First-principles data

[PBE] rhombohedral W-Ti compound WTi3 (space group R-3m): formation energy = 0.1 eV per atom